DFT results

crystal & space group & case & functional & density of states within about 0.2 eV of the Fermi level [states/eV per atom] \\
\hline
CaAl2SiSn & P3m1 & on the lattice of SrAl2SiSn & hybrid DFT (HSE06) & 0.129 \\